Computed values

tin iron germanide SnFeGe (Ima2), magnetic ordering: ferromagnetic; LDA (VWN); DOS within ~0.4 eV of E_F 0.650 states/eV per atom; near-E_F spin polarization -31.69 %; highest spin moment of any atom 1.282 Bohr magnetons
NiCu3 (Cmmm), -2.4% biaxial strain in the (100) plane; GGA-PBEsol; longest Cu–X distance (X = first-shell neighbor) 2.570 Å; ε_zz (z normal to the (100) plane) 2.477 %
ordered AgCl₀.₈Br₀.₂ (C2/m), under biaxial strain of -1.5% in the (001) plane; MACE-MPA-0 (machine-learned potential); E_strained − E_unstrained 0.963 meV/atom; mean in-plane normal stress in the tension-positive convention -0.456 GPa
titanium silicide TiSi (Cmmm); r2SCAN meta-GGA; DOS within ~0.2 eV of E_F 0.512 states/eV per atom
Ag3Cu3Sn2 (Pmm2), at 10 GPa; AM05; DOS within ~0.2 eV of E_F 0.254 states/eV per atom
yttrium nickel boride Y₃Ni₈B₆ (Fmmm); GGA-PBE; total magnetic moment per atom 0.00 μB per atom
tungsten nitride WN (P6₃mc); optB88-vdW; DOS within ~0.2 eV of E_F 0.690 states/eV per atom; average electron speed at the Fermi level 3.903 10⁵ m/s
Fe-Ir-Ni compound FeIrNi₂ (P3̄m1); GGA-PBE; DOS within ~0.2 eV of E_F 1.312 states/eV per atom; average electron speed at the Fermi level 2.490 10⁵ m/s; near-E_F spin polarization -35.83 %; highest spin moment of any atom 2.737 Bohr magnetons; intraband plasma frequency ω_p (isotropic average) 5.442 eV; in-plane Drude plasma frequency 6.202 eV
Sn (Immm), 1 GPa; GGA-PBE; incompressibility 52 GPa; vs expt.: Sn (I41/amd) at ambient pressure: bulk modulus 58.2 GPa (cast)
HfZrO4 (C2/m); r2SCAN meta-GGA; atomic volume 14.1 Å³/atom
SnSbF (P6̄m2); WC; computed bandgap 0.00 eV
palladosilicide (Pd₂Si), under biaxial strain of -1% in the (0001) plane; DFT-LDA; DOS within ~0.2 eV of E_F 0.203 states/eV per atom; E_strained − E_unstrained 1.198 meV/atom; mean in-plane normal stress in the tension-positive convention -1.605 GPa